DFT results

HSE predicts that monoclinic ZnCdSeTe in Cc has a theoretical minimum direct band gap of 1.684 eV. vdW-DF predicts that a Ba_Rb center in tetragonal AgPdRb₂F₆ in I4/mmm (on 1 of 6 sublattice sites) (remark: doubtful: it includes the strain energy of another functional's geometry) has a ΔE_sub of -3.41 eV. DFT-LDA predicts that a neutral O vacancy (site 4 of 7) in Mg2Zn5O7 in Cm (28-atom cell, from the pure elements) (remark: doubtful: it includes the strain energy of another functional's geometry) has a formation enthalpy of 4.99 eV. MS0 gives tetragonal Cu₂ScYO₂Te₂ in P4mm a theoretical VBM–CBM gap of 0.79 eV. DFT-LDA gives the (110) surface of WIr2Ga in P4/mmm (4.0 Å film) (remark: doubtful: it includes the strain energy of another functional's geometry) a surface formation energy of 3.19 J/m². PET-OMAD-S (machine-learned potential) predicts that a Ge_Sb center in cubic RhSbSe in P2₁3 (on 1 of 16 sublattice sites) has a ΔE_sub of 0.31 eV. DFT-LDA gives orthorhombic Ag₂ZnSiS₄ in Fmm2 a mean atomic volume of 19.5 Å³/atom. r2SCAN+D4 predicts that orthorhombic HgMg₂S₃ in Fdd2 has a theoretical widest gap in the density of states around E_F of 2.230 eV and a theoretical occupied-unoccupied gap of 2.230 eV. HSE predicts that the (010) orthorhombic Mg₂SSe surface in Pmmn (21.3 Å thin film) has a theoretical VBM–CBM gap of 2.82 eV. rVV10 predicts that 1T-tantalum(IV) selenide has a density of states within about 0.4 eV of the Fermi energy of 0.524 states/eV per atom. SevenNet-0 (machine-learned potential) gives a Cu_Ag center in tetragonal SnAg₂Au in P4/mmm (on 1 of 16 sublattice sites) a ΔE_sub of 0.25 eV. r²SCAN gives the (100) tetragonal CuAuYSi₂ surface in I4̄m2 (6.1 Å thin film) (remark: doubtful) a density of states within about 0.2 eV of the Fermi energy of 0.470 states/eV per atom. GGA-PBEsol predicts that the (100) orthorhombic IrFeB surface in Fdd2 (8.4 Å thin film) has a surface formation energy of 2.50 J/m². r²SCAN gives a Hf_Zr center in tetragonal Ni₂ZrSi₂ in P4/nmm (on 1 of 8 sublattice sites) a ΔE_sub of 0.36 eV. GGA-PBEsol gives a v_N⁰ center (site 7 of 8) in monoclinic Al₆InYN₈ in Pm (pure-element reservoirs, 32-atom supercell) a formation enthalpy of 5.03 eV. r²SCAN gives the (010) surface of Rb4Au2O in C2/m (4.3 Å film) a theoretical VBM–CBM gap of 1.55 eV. r²SCAN predicts that the (11-20) surface of ScIn2N3 in P3m1 (3.5 Å film) has an ionization energy of 4.59 eV. GGA-PBEsol gives a P_O center in η-carbide-type Cu₂Ti₄O (on 1 of 4 sublattice sites) a ΔE_sub of 4.59 eV. GGA-PBEsol gives the (112̄0) face of rhombohedral potassium hexafluorobromate(V) in R3̄m (11.5 Å thin film) an EA of 4.71 eV. SOGGA gives cubic BiIn₇Au₄ in P4̄3m a density of states within about 0.4 eV of the Fermi energy of 0.338 states/eV per atom. r²SCAN predicts that a v_Pd⁰ center (14-fold site) in monoclinic Sn₄Ag₂Ni₃Pd₃ in P2/m (24 atoms/cell) has a mean radial displacement of the defect's first coordination shell (positive outward) of -0.027 Å and a maximum host-atom displacement Δr_max of 0.143 Å. HSEsol predicts that a (112̄0) surface slab of RuMoGe (film thickness ~8 Å, plane indexed on the ordered lattice) has a density of states within about 0.2 eV of the Fermi energy of 0.670 states/eV per atom. r²SCAN gives the (112̄0) rhombohedral Co₇Ir surface in R3̄m (5.1 Å thin film) (remark: doubtful: the cells may be in different spin or electronic states, so their differences needn't come from the stated change) a density of states within about 0.2 eV of the Fermi energy of 0.815 states/eV per atom, a spin polarisation of the electronic states near the Fermi level of -58.91 % and a largest local spin magnetic moment μ_spin of 2.096 μB. r²SCAN gives tetragonal Sn₂BaGe₂ in I4/mmm a cell parameter a of 5.005 Å and a c-axis length of 11.43 Å. HSE gives the (010) surface of Ir2Ni in Immm (12.9 Å film) a work function of 5.68 eV. GGA-PBEsol gives a Mo_Sn center in orthorhombic strontium tin oxide in Imma (on 1 of 8 sublattice sites) (remark: doubtful: the cell isn't fully relaxed) a total spin magnetic moment of the cell of 1.926 μB and a largest local spin magnetic moment μ_spin of 1.092 μB. r2SCAN+rVV10 predicts that Na substituting for Mo in wolframite-type MgMoO4 in P2/c (1 in 4) (remark: doubtful: it includes the strain energy of another functional's geometry) has a ΔE_sub of 12.10 eV. DFT-LDA predicts that the (101) surface of B11 TiAg in P4/nmm (8.1 Å film) has a work function of 4.15 eV. LAK predicts that Sc2Rh5AlB2 in P4/mbm has a theoretical occupied-unoccupied gap of 0.000 eV. PET-OMAD-S (machine-learned potential) gives a Sn_Ga center (site 1 of 8) in monoclinic Ga₈P₂As₃Sb₃ in Pm (on 1 of 16 sublattice sites) a ΔE_sub of 0.65 eV. GGA-PBEsol predicts that the (010) orthorhombic Pt₃FeV₂ surface in Cmmm (22.6 Å thin film) (remark: not the ground state; doubtful) has a work function of 4.92 eV. r2SCAN+SOC gives the (110) tetragonal yttrium disilicide surface (13.8 Å thin film) a density of states within about 0.2 eV of the Fermi energy of 0.432 states/eV per atom.